Calculated properties

a Si dangling bond (backed by three O) near the interface of SiO2 on the polar faces of 4H-SiC, 4.6 Å into the amorphous SiO2 from interface 1, the Si face, (0001), of 4H-SiC against SiO2 | r²SCAN (remark: one site in one model; the same calculation in HSE06 missed its lab check) | U_eff (q = 0): 1.22 eV
an interstitial O2 molecule in amorphous InGaZnO4 of low density (5.24 g/cm³), at a site beside a void where it rests at charge 0 as a triplet O2 molecule, with O bonded to no metal, and O bonded to no metal | HSE06 (relaxed in HSE06) (remark: a learned potential made the glass; not checked against measurements, and a related check on crystals missed; one site in one model) | correlation energy U: -0.14 eV